At the MACE-MPA-0 (machine-learned potential) level, Na2LaO6I [No. 148] shows a lowest zone-centre optic mode frequency (negative when imaginary) of 101.5 cm^-1.
According to rev-vdW-DF2, alpha-HgS (biaxially strained by +3% in the (0001) plane) has a lowest zone-centre optic mode frequency (negative when imaginary) of 37.34 cm^-1.
At the DFT-PBEsol level, Cd5Ag [No. 123] shows a lowest zone-centre optic mode frequency (negative when imaginary) of 25.35 cm^-1.
At the PET-OMAD-S (machine-learned potential) level, Ca2Rh3As [R-3m] shows a lowest zone-centre optic mode frequency (negative when imaginary) of 98.20 cm^-1.
According to PET-OMAD-S (machine-learned potential), GeSi7 [No. 8] has a lowest zone-centre optic mode frequency (negative when imaginary) of 86.27 cm^-1.
At the rigid-ion Morse (force field) level, B1 ZnO (+0.5% strain applied along the [001] axis) shows a lowest zone-centre optic mode frequency (negative when imaginary) of 311.8 cm^-1.
At the DFT (LDA) level, TiCd2 [P6/mmm] shows a lowest zone-centre optic mode frequency (negative when imaginary) of 47.26 cm^-1.
According to DFT-PBEsol, CaMgO2 [No. 129] has a lowest zone-centre optic mode frequency (negative when imaginary) of -119.7 cm^-1.
According to DFT-PBEsol, InGaZnO4 [No. 160] (biaxially strained by -2% in the (0001) plane) has a lowest zone-centre optic mode frequency (negative when imaginary) of 84.83 cm^-1, a lattice thermal conductivity at 300 K, averaged over x, y and z of 24.80 W/m·K, a lattice thermal conductivity κ⊥ (normal to c) at 300 K of 28.37 W/m·K, a lattice thermal conductivity κL along c at 300 K of 17.66 W/m·K and a κl,avg (300 K, no isotope scattering) of 25.48 W/m·K.
At the DFT (LDA) level, Ag3BiSe4 [No. 215] shows a lowest zone-centre optic mode frequency (negative when imaginary) of 18.51 cm^-1.
At the HISS level, TiNi5 [Cmmm] shows a lowest zone-centre optic mode frequency (negative when imaginary) of 175.0 cm^-1.
According to HISS, gamma-CuTi-type TiAg (+1.6% strain applied along the [110] axis) has a lowest zone-centre optic mode frequency (negative when imaginary) of 88.30 cm^-1.